- Sc4S3O5 in Cm: PBEsol Debye temperature from elastic wave velocities 365.6 K
- HfCu<sub>2</sub>BaS<sub>4</sub> in I222: r2SCAN lowest zone-center optical phonon frequency (negative if imaginary) 28.87 cm^-1, average electronic part of the relative permittivity 5.890, orientationally averaged refractive index in the long-wavelength limit 2.427